We ran r²SCAN-D4//PBE0-D3(BJ) on the gas-phase reaction Ti(NMe2)3(NEt2) → Ti(NHEt)(NMe2)3 + C2H4 (remark: not checked against measurements) and found that its reaction enthalpy at 298 K is 82.7 kJ/mol.
We ran r²SCAN-D4//ωB97X-D3(BJ) on gas-phase ligand exchange between ZrF₄ and Al(CH₃)₃ to form Zr(CH₃)F₃ and Al(CH₃)₂F (remark: not checked against measurements) and found that its enthalpy of reaction at 298 K is 18.5 kJ/mol.
When the gas-phase protolysis Si(CH3)3(N(CH3)2) + HCl → SiCl(CH3)3 + HN(CH3)2 is calculated with r²SCAN-D4//ωB97X-D3(BJ), the enthalpy of reaction at 298 K is -59.0 kJ/mol.
We ran PBE0-D3(BJ) on the gas-phase reaction Nb(CH3)3Cl2 → Nb(CH3)Cl2 + C2H6 (remark: not checked against measurements) and found that its reaction enthalpy at 298 K is 75.3 kJ/mol and its ΔS_rxn (298 K, 1 bar) is 170 J/(mol K).
When the gas-phase reaction Zr(N(CH3)2)4 → ZrH(N(CH3)2)3 + CH3NCH2 is calculated with PBE0-D3(BJ) (remark: not checked against measurements), the reaction enthalpy at 298 K is 198.3 kJ/mol and the ΔS_rxn (298 K, 1 bar) is 150 J/(mol K).
When the gas-phase reaction Sn(OEt)4 + NH3 → Sn(NH2)(OEt)3 + EtOH is calculated with ωB97M(2)//PBE0-D3(BJ) (remark: not checked against measurements), the reaction enthalpy at 298 K is 24.7 kJ/mol.
When the gas-phase reaction CH3N(CH3)CHCHN(CH3)CH3 → CH3N(CH3)CCH + HN(CH3)2 is calculated with optB88-vdW//PBE0-D3(BJ) (remark: not checked against measurements), the reaction enthalpy at 298 K is 163.9 kJ/mol.
We ran ωB97M-V//PBE0-D3(BJ) on the gas-phase reaction Hdmap → CH3CHCHN(CH3)CH3 + H2O (Hdmap: 1-dimethylamino-2-propanol) (remark: not checked against measurements) and found that its reaction enthalpy at 298 K is 41.7 kJ/mol.
When the gas-phase ligand exchange In(CH3)3 + SiH2I2 → In(CH3)2I + SiH2ICH3 is calculated with PBE0-D3(BJ)//ωB97X-D3(BJ) (remark: not checked against measurements), the enthalpy of reaction at 298 K is -114.5 kJ/mol.
We ran ωB97M-V//PBE0-D3(BJ) on the gas-phase reaction Hf(NEtMe)(OMe)3 → Hf(NHMe)(OMe)3 + C2H4 (remark: not checked against measurements) and found that its reaction enthalpy at 298 K is 83.9 kJ/mol, its Gibbs energy change on reaction at 298 K and 1 bar is 34 kJ/mol, its Gibbs energy change on reaction at 500 K and 1 bar is 0.0 kJ/mol and its Gibbs energy change on reaction at 700 K and 1 bar is -34 kJ/mol.
When the gas-phase reaction SiCl(CH3)3 + Si(OH)(OSiH3)3 → Si(CH3)3(OSi(OSiH3)3) + HCl (second reactant: a molecular model of a lone silanol; surface modeled: silica) is calculated with PBE0-D3(BJ)//ωB97X-D3(BJ) (remark: not checked against measurements), the enthalpy of reaction at 298 K is -16.3 kJ/mol.
We ran ωB97M-V//ωB97X-D3(BJ) on the gas-phase protolysis Ni(CH2CHCH2)2 + HCl → Ni(CH2CHCH2)Cl + CH3CHCH2 (remark: this method missed its lab check on transition metals' reaction enthalpies) and found that its enthalpy of reaction at 298 K is -24.7 kJ/mol, its Gibbs free energy of reaction at 100 °C and 1 bar is -47.2 kJ/mol, its Gibbs free energy of reaction at 200 °C and 1 bar is -52.6 kJ/mol, its Gibbs free energy of reaction at 300 °C and 1 bar is -57.8 kJ/mol and its Gibbs free energy of reaction at 400 °C and 1 bar is -62.8 kJ/mol.
We ran rev-vdW-DF2//PBE0-D3(BJ) on the gas-phase reaction Al(C2H5)Cl2 → Al(CH2)Cl2 + CH3 (remark: not checked against measurements) and found that its reaction enthalpy at 298 K is 347.1 kJ/mol.
We ran r²SCAN-D4//PBE0-D3(BJ) on the gas-phase reaction WOBr4 + SiH4 → W(O)HBr3 + SiH3Br (remark: not checked against measurements) and found that its reaction enthalpy at 298 K is -6.3 kJ/mol.
When the gas-phase reaction In(OtBu)3 + NH3 → In(NH2)(OtBu)2 + tBuOH is calculated with PBE0-D3(BJ) (remark: not checked against measurements), the reaction enthalpy at 298 K is 24.5 kJ/mol and the ΔS_rxn at 298 K and 1 bar is 53 J/(mol K).
When gas-phase ligand exchange between AlF₃ and Al(CH₃)₂Cl to form AlClF₂ and Al(CH₃)₂F is calculated with PBE0-D3(BJ)//ωB97X-D3(BJ) (remark: not checked against measurements), the enthalpy of reaction at 298 K is 0.5 kJ/mol.
We ran RPBE//PBE0-D3(BJ) on the gas-phase reaction CoCp2 → Co + [CH]1[CH][CH][CH]([CH]2[CH][CH][CH][CH]2)[CH]1 (remark: not checked against measurements; a ground state's spin is unsure) and found that its reaction enthalpy at 298 K is 438.4 kJ/mol.
We ran PBE0-D3(BJ)//ωB97X-D3(BJ) on the gas-phase reaction MoOCl4 + SiH(OSiH3)3 → MoH(O)Cl3 + SiCl(OSiH3)3 (second reactant: a molecular model of a hydride; surface modeled: silica) (remark: not checked against measurements) and found that its enthalpy of reaction at 298 K is -51.3 kJ/mol.
We ran r²SCAN-D4//ωB97X-D3(BJ) on the gas-phase oxidative addition PtCl2(CO) + CH3CH2I → Pt(C2H5)Cl2I(CO) (remark: the same calculation in ωB97M-V missed its lab check on transition metals' reaction enthalpies) and found that its enthalpy of reaction at 298 K is -89.2 kJ/mol.
We ran PBE0-D3(BJ) on the gas-phase reaction GaH2Et → GaH3 + C2H4 (remark: not checked against measurements) and found that its reaction enthalpy at 298 K is 125.3 kJ/mol and its ΔS_rxn at 298 K and 1 bar is 124 J/(mol K).
When the gas-phase insertion ZrF4 + SiH2 → Zr(SiH2F)F3 is calculated with CCSD(T)//ωB97X-D3(BJ) (remark: the same calculation in ωB97M-V missed its lab check on transition metals' reaction enthalpies), the enthalpy of reaction at 298 K is -109.2 kJ/mol.
When the insertion WCl₅(g) + SiH₂(g) → W(SiH₂Cl)Cl₄(g) is calculated with PBE0-D3(BJ)//ωB97X-D3(BJ) (remark: the same calculation in ωB97M-V missed its lab check on transition metals' reaction enthalpies; strong spin-orbit coupling is left out; the bond is only partly broken in the product), the enthalpy of reaction at 298 K is -265.4 kJ/mol.
We ran CCSD(T)//PBE0-D3(BJ) on the gas-phase reaction Zn(OMe)2 + H2S → Zn(OMe)(SH) + MeOH (remark: not checked against measurements) and found that its reaction enthalpy at 298 K is -58.6 kJ/mol.
We ran PBE0-D3(BJ) on the gas-phase reaction Si2H6 → SiH3SiH2 + H (remark: not checked against measurements) and found that its reaction enthalpy at 298 K is 353.7 kJ/mol and its ΔS_rxn (298 K, 1 bar) is 133 J/(mol K).
When the gas-phase reaction InEt2(hmds) + HF → InEtF(hmds) + C2H6 (hmds: bis(trimethylsilyl)amido) is calculated with ωB97M(2)//PBE0-D3(BJ) (remark: not checked against measurements), the reaction enthalpy at 298 K is -108.7 kJ/mol.
When the gas-phase reaction CH3NHCCH → CH3NCCH + H is calculated with PBE0-D3(BJ) (remark: not checked against measurements), the reaction enthalpy at 298 K is 329.2 kJ/mol and the ΔS_rxn (298 K, 1 bar) is 116 J/(mol K).
When gas-phase ligand exchange between ZrCl₄ and Si₂H₆ to form ZrHCl₃ and SiH₃SiH₂Cl is calculated with PBE0-D3(BJ)//ωB97X-D3(BJ) (remark: not checked against measurements), the enthalpy of reaction at 298 K is 115.5 kJ/mol.
When the gas-phase reaction Zn(NMe2)2 + H2S → Zn(NMe2)(SH) + HNMe2 is calculated with r²SCAN-D4//PBE0-D3(BJ) (remark: not checked against measurements), the reaction enthalpy at 298 K is -81.9 kJ/mol.
When the gas-phase reaction Hf(MeCp)2(CH3)2 + Si(OH)2(OSiH3)2 → Hf(OSi(OH)(OSiH3)2)(MeCp)(CH3)2 + MeCpH (second reactant: a molecular model of a geminal silanol; surface modeled: silica; MeCpH: 1-methylcyclopentadiene) is calculated with ωB97M-V//ωB97X-D3(BJ) (remark: not checked against measurements), the enthalpy of reaction at 298 K is -16.3 kJ/mol, the Gibbs free energy of reaction at 100 °C and 1 bar is -25.2 kJ/mol, the Gibbs free energy of reaction at 200 °C and 1 bar is -26.1 kJ/mol, the Gibbs free energy of reaction at 300 °C and 1 bar is -26.8 kJ/mol and the Gibbs free energy of reaction at 400 °C and 1 bar is -27.2 kJ/mol.
We ran r²SCAN-D4//ωB97X-D3(BJ) on gas-phase ligand exchange between SiCl(CH₃)₃ and Zn(C₂H₅)₂ to form SiCl(CH₂CH₃)(CH₃)₂ and Zn(C₂H₅)(CH₃) (remark: not checked against measurements) and found that its enthalpy of reaction at 298 K is -9.2 kJ/mol.
When the gas-phase reaction Al(CH3CH(CH2)CH3)2(CH3O) → Al(CH3CH(CH2)CH3)(CH3CHCH2)(CH3O) + CH3 is calculated with rev-vdW-DF2//PBE0-D3(BJ) (remark: not checked against measurements), the reaction enthalpy at 298 K is 312.1 kJ/mol.
When the gas-phase reaction ReO3(OiPr) → ReO3(OH) + propene is calculated with r²SCAN-D4//PBE0-D3(BJ) (remark: not checked against measurements), the reaction enthalpy at 298 K is 88.6 kJ/mol.